[rev-vdW-DF2] Mo(PF3)6 adsorbed on Mo(110): r_max(Mo–P), adsorbate-internal bonds = 2.38 Å, r_max(F–P), adsorbate-internal bonds = 1.58 Å